First-principles data

ωB97M-V/C-PCM//B3LYP-D4 predicts that the aqueous cleavage of the Si-O bond of Si(OH)2-O in the ring Si(OH)2O(Si(OH)2O)2 (a cluster model of strained SiO2) by HF2⁻ (3 further explicit waters, etchant at 1 mol/L, associative path) (remark: this method missed its lab check) has a Gibbs energy of the intermediate relative to the separated reactants (adduct, 25 °C) of 10.3 kJ/mol.
PBE0-D3(BJ)/SMD//B3LYP-D4 gives the aqueous cleavage of the Si-O bond of Si(CH3)(OH)2-OSiH3 (a cluster model of a low-k organosilicate) by water (helped by F⁻) (explicit solvation by 3 further H2O, 1 mol dm⁻³ etchant, by an associative mechanism) (remark: this method missed its lab check) a Gibbs energy of the intermediate relative to the separated reactants (adduct, 25 °C) of 78.6 kJ/mol and a Gibbs energy of the second transition state relative to the separated reactants (Si-O breaks and H transfer, 25 °C) of 87.4 kJ/mol.